r2SCAN+rVV10//rev-vdW-DF2 run on reaction Co(CO)3(NO)(g) + 2 SiH2Cl2(g) → CoSi2(s) + 3 CO(g) + NO(g) + 4 HCl(g) (remark: this method missed its lab check, putting depositions too far uphill) finished: electronic reaction energy = 5.32 eV, reaction free energy with each gas at 1 bar (200 °C) = 1.98 eV, reaction free energy with each gas at 1 bar (300 °C) = 1.34 eV, reaction free energy with each gas at 1 bar (400 °C) = 0.71 eV
HSE06 on r2SCAN geometries run on amorphous In-Ga-O with In:Ga = 1:5, O atom (bonded to 3 Ga; 2.84 Å from the defect) at interstitial H (charge -1; as H on metal; nearest metals Ga at 1.6 Å, Ga at 2.9 Å, In at 3.4 Å, In at 3.4 Å and Ga at 3.5 Å) (remark: such values missed their lab check; a learned potential made the glass; usually not the lowest form at this charge) finished: quadrupole coupling C_Q of ¹⁷O = 6.88 MHz